Computed values

trigonal Pb2BO3F (space group P3m1) was studied in GGA-PBEsol, where its formation energy equals -1.87 eV/atom.